crystal; system; theory; remark; ε(+1/0) − E_VBM, 4H-SiC [eV]
C dangling bond (backed by three Si, a C adatom over a second-layer C) with added NH2 near the interface of SiO2 on the polar faces of 4H-SiC; a-SiO2, 0.4 Å from interface 1 with the Si-terminated (0001) face of 4H-SiC; HISS; "one site in one model; a lower structure may be missing; the passivant also bonds to other atoms; the defect moves or rebonds away from this site; its depth differs with its charge; the same calculation in HSE06 missed its lab check"; 2.20